formula	symmetry	case	functional	remark	surface energy [J/m2]
Ag5Al	P-3m1, no. 164	(11-20) slab, 8.7 Å thick	SCAN+rVV10	doubtful: it includes the strain energy of another functional's geometry	1.32
Sr2PdO4	Pbam	(010) surface, 9.8 Å film	DFT-HSE06	-	1.52
ScCrO4	I41/amd, no. 141	(1 1 0) slab, 7.2 Å thick	MACE-MPA-0 (machine-learned potential)	-	0.56
PtNiGa	C2/m, no. 12	(1 1 0) slab, 10.2 Å thick	DFT-HSE06	doubtful: it includes the strain energy of another functional's geometry	1.98
Cu2InAlTe4	I-42m, no. 121	(1 0 0) slab, 15.2 Å thick	optPBE-vdW	doubtful: it includes the strain energy of another functional's geometry	0.53
MoPt2Ag	P4/mmm, no. 123	(1 1 0) slab, 5.9 Å thick	HISS+SOC	doubtful: it includes the strain energy of another functional's geometry	2.22
Sc2SbSe	Pnma, no. 62	(1 0 0) slab, 10.2 Å thick	DFT-r2SCAN	-	1.24
In2CoNiSb2	R3m, no. 160	(11-20) slab, 6.5 Å thick	MACE-MPA-0 (machine-learned potential)	-	0.63